rev-vdW-DF2 run on amorphous SiO2 with 4.1 OH/nm², band of the Si-O stretch of OH bonded to Si (one mode per cell) at the reacting site after the step O-H* + SiPh(OMe)3 → O-SiPh(OMe)2* + MeOH, in-plane cell area of 1.5 nm² (remark: not checked against measurements; one small patch, and a learned potential made the glass; the product may have lower forms) finished: absolute IR intensity A per cell (E-field perpendicular to the surface) = 25 km/mol